Calculated properties

RbYO2 [R-3m] by DFT-LDA (remark: doubtful) -> mh* (harmonic average over directions) 0.983 m₀
Al₂Li₂SeS₃ [Amm2], ordering with P1 symmetry, 50% of pairs unlike by BLYP (remark: doubtful) -> mh* (harmonic average over directions) 1.484 m₀
NiPt₂Ti₃Si₃ [Imm2] by SCAN (remark: doubtful) -> mh* (harmonic average over directions) 1.563 m₀
AlIn₂PAs₂ [Pm] by r²SCAN -> mh* (harmonic average over directions) 0.159 m₀